Calculated properties

crystal & symmetry & case & functional & result \\
\hline
ordered W$_{0.8}$Mo$_{0.2}$N & #187 & (0001) biaxial strain, ε = +2% & LDA & near-Fermi-level density of states (DOS, window half-width ≈ 0.2 eV) 0.558 states/eV per atom \\
Al$_{2}$TiV & #123 & - & GGA-PBEsol & E$_{f}$ -0.31 eV/atom \\
Sc5BN6 & R32 & - & r²SCAN & mass per unit volume 3.541 g/cm³; average distance from each atom to its closest neighbor 1.867 Å; unit-cell edge length a 6.026 Å; c-axis lattice parameter 14.30 Å; avg. NN distance at the Sc site (4 neighbors) 2.168 Å \\
rorisite (CaClF) & #129 & - & AM05 & average electron effective mass 0.78 mₑ \\